Simulation summary

At the ωB97X-V level, the transition state of the gas-phase reaction MoO2(acac)2 + SiH3NHSiH3 → MoO2(N(SiH3)2)(acac) + Hacac (singlet path; second reactant: a molecular model of an imide bridge; surface modeled: silicon nitride; Hacac: acetylacetone (enol), acac: acetylacetonate) shows a breaking molybdenum–oxygen bond distance of 2.20 angstrom, a Mo–O Mayer BO (bond being broken) of 0.34, a breaking hydrogen–nitrogen bond distance of 1.34 angstrom, a H–N Mayer BO (bond being broken) of 0.35, a length of the developing molybdenum–nitrogen bond of 2.10 angstrom and a MBO of the forming Mo–N bond of 0.68.

According to B3LYP-D4/C-PCM, the second saddle point along the reaction path for Mo–O bond rupture by H$_{2}$SO$_{4}$ in water-solvated MoO$_{2}$(OH)-OMoO$_{2}$OH (cluster model for MoO$_{3}$) (3 further explicit waters, etchant at 1 mol/L, its parts already together, a path on which the metal first binds the new group; at this point: H transfer) has a r(Mo–O_leaving) of 2.261 angstrom and a modulus of the imaginary frequency ω$_{i}$ of 950 cm^-1.